Simulation summary

Formula, Space group, Case, Theory, E_f [eV/atom], measured
ZnNiCd2F8, "Immm, orthorhombic", -, PBEsol, -2.04, -
cubic ReO3, Pm-3m, started as R-3c, MACE-MPA-0 (machine-learned potential), -1.81, formation enthalpy -1.568 eV/atom (298 K)